First-principles data

## HfCl<sub>4</sub> in the solid state, chain-type crystal, SG P2/c, 2 f.u./primitive cell
r2SCAN-D4//rev-vdW-DF2 results
remark: the same calculation in rev-vdW-DF2 missed its lab check on differences between like compounds; melting and decomposition are ignored
decimal logarithm of the saturated vapour pressure in Pa at 25 °C: 0.0
decimal logarithm of the saturated vapour pressure in Pa at 75 °C: 2.1
decimal logarithm of the saturated vapour pressure in Pa at 125 °C: 3.7
decimal logarithm of the saturated vapour pressure in Pa at 175 °C: 4.9
sublimation temperature T<sub>sub</sub> at a vapour pressure of 1 mmHg: 349 K

## amorphous In-Ga-Zn oxide (In:Ga:Zn = 1:4:1), Ga atom (bonded to 4 O; 3.53 Å from the defect) at an O vacancy holding one H (charge +1; as H on metal; the missing O was bonded to 1 In and 2 Ga; nearest metals Ga at 1.9 Å, In at 2.5 Å, Ga at 2.9 Å, Ga at 2.9 Å and Ga at 3.3 Å)
LAK on r2SCAN geometries results
remark: such values missed their lab check; a learned potential made the glass
nuclear quadrupole coupling constant C_Q of ⁷¹Ga: 21.2 MHz

## Rh(111) (clean surface), N atom (bonded to 2 C and Hf, and to Rh of the surface; one of 3 alike) of intact adsorbed Hf(NMe2)4, areal coverage of 1.01 per square nanometer
PBEsol ΔSCF on r2SCAN+rVV10 geometries results
remark: not checked against measurements
binding-energy shift ΔE<sub>B</sub> of the N 1s level from that of N bound to 2 C and Hf in gaseous Hf[N(CH3)2]4 after addition of the adsorbate-free surface's work function φ: 0.85 eV

## interstitial In in amorphous Al<sub>2</sub>O<sub>3</sub>, net charge +1, Fermi energy at midgap, cell average over ground-state sites
r2SCAN+rVV10 on r2SCAN geometries results
remark: not checked against measurements; a learned potential made the glass
solution energy relative to bulk In: 1.11 eV
E<sub>sol</sub> vs. isolated In atom: -1.54 eV

## N on O's site in amorphous In-Ga oxide (In:Ga = 1:1), at an O site originally bonded to Ga at 1.89 Å, Ga at 1.92 Å, In at 2.16 Å, Ga at 2.20 Å
r²SCAN results
remark: a learned potential made the glass; not checked against measurements, and a related check on crystals missed; the RPA puts such levels lower in energy; one site in one model; includes a lasting rearrangement of the glass
(1+/1-) transition level below the conduction band: 0.75 eV

## gas-phase CoH(CO)⁺ production via e⁻ + CoH(CO)<sub>2</sub> → CoH(CO)⁺ + CO + 2e⁻
ωB97M-V//ωB97X-D3(BJ) results
remark: not checked against measurements; a ground state's spin is unsure
thermochemical threshold at 0 K: 8.90 eV

## AlH2(dmap) adsorbed on Al-terminated θ-CuAl2(001), dmap: 1-dimethylamino-2-propoxide
rev-vdW-DF2 results
adsorption-induced change in zero-point energy: 0.05 eV
adsorbate net charge from Bader charge analysis: -0.84 e
work-function difference between the surface with and without the adsorbate, one adsorbate per 1.46 nm²: -1.28 eV
maximum harmonic vibrational wavenumber of the adsorbate: 3053 cm⁻¹

## polar orthorhombic (Pca21) HfO2 with Nb on 6.25% of the cation sites and N on 3.12% of the anion sites, stress-free, one quasi-random Hf30Nb2O62N2 cell
HSE06 results
remark: not checked against measurements
calculated electronic band gap (counting any defect levels): 4.67 eV